r²SCAN run on tetragonal CsNaOsO₄ (space group #82) finished: energy of formation = -1.46 eV/atom
r2SCAN+D3(BJ) run on orthorhombic HRhS₂ (space group #31), ε_biax = -2% in the (010) plane finished: volume = 15.4 Å³/atom